{"formula": "Im-3m W(110) on R-3m B6P(01-12)", "xc": "r2SCAN+rVV10 with HSE06 band edges", "remark": "this method failed a lab check: a barrier's change between two metals on one substrate", "ΦBn [eV]": 1.22, "ΦBp [eV]": 1.98}
{"formula": "CaI2(0001) [P-3m1] grown on BaI2(001) [Pnma]", "xc": "r2SCAN+rVV10 with HSE06 band edges", "valence band offset ΔEv (positive if lower in BaI2) [eV]": -1.20, "conduction band offset ΔEc (positive if lower in BaI2) [eV]": -0.815}
{"formula": "MoB(001) [I41/amd]/ZrSi2(021) [Cmcm] interface", "xc": "r2SCAN+rVV10", "interfacial work of separation [J/m²]": 3.11, "shortest nearest-neighbour distance across the interface [Å]": 1.95, "work function of MoB minus that of ZrSi2 [eV]": -0.158}
{"formula": "Al(111) [Fm-3m] deposited on Sr3GaN3(0001) [P63/m]", "xc": "r2SCAN+rVV10 with HSE06 band edges", "remark": "this method failed a lab check: a barrier's change between two metals on one substrate", "ΦBn [eV]": -0.358, "ΦBp [eV]": 1.78}
{"formula": "UFeAs2", "sg": "P4/nmm", "xc": "r2SCAN meta-GGA", "net spin moment [μB/atom]": 0.0}
{"formula": "Cr3C(010) [Pnma]/Mo5Ge3(110) [I4/mcm] interface", "xc": "r2SCAN+rVV10", "interfacial work of separation [J/m²]": 5.15, "shortest nearest-neighbour distance across the interface [Å]": 2.30, "work function of Cr3C minus that of Mo5Ge3 [eV]": -0.142}
{"formula": "CdSe(110) [F-43m]/SnTe(110) [Fm-3m] interface", "xc": "r2SCAN+rVV10", "interfacial work of separation [J/m²]": 0.615, "shortest nearest-neighbour distance across the interface [Å]": 2.91, "interface dipole Δ [eV]": 0.215}
{"formula": "Bi2Te3(0001) [R-3m]/K3As(0001) [P63/mmc] interface, lattice match 2", "xc": "r2SCAN+rVV10", "interfacial work of separation [J/m²]": 0.434, "shortest nearest-neighbour distance across the interface [Å]": 3.39, "interface dipole Δ [eV]": 2.04}